silicon-I, Fe interstitial defect complexed with substitutional Ga, charge 0, spin 3/2, about C3v symmetry, nucleus: Si with 3 Si at 2.35 to 2.39 Å, 1 Ga at 2.44 Å and 1 Fe at 2.69 Å, 2.69 Å from the atom with the most spin, mean of 3 alike | PBEsol on HSE06 geometries (remark: the isotropic part lacks core polarization) | ²⁹Si isotropic hyperfine coupling constant -9.44 MHz | anisotropic ²⁹Si hyperfine constant b (A∥ = a + 2b) -1.77 MHz
orthorhombic yttrium monosilicide (space group Cmcm), off-center Cl on the Si site | r2SCAN (remark: not checked against measurements) | relative formation energy of Cl (most stable site = 0) under extreme Y-rich conditions, at which a native defect forms at no energy cost 0.00 eV | relative formation energy of Cl (most stable site = 0) under extreme Si-rich conditions, at which a native defect forms at no energy cost 1.18 eV | defect formation energy relative to the lowest-energy Cl site, with chemical potentials halfway between their extremes 0.00 eV